DFT results

## hexagonal CdZn2O3 (#186)
PBE results
volume per atom: 13.8 Å^3/atom

## monoclinic La2ScGaO6 (#14)
MACE-MPA-0 (machine-learned potential) results
minimum optical phonon frequency ω_min at the Γ point (imaginary modes negative): 86.99 cm⁻¹